{"compound": "Fe2Al", "space_group": "I41/amd", "system": "(110) surface, 7.6 Å film", "method": "r²SCAN+rVV10", "magnetic moment [μB/atom]": 1.72}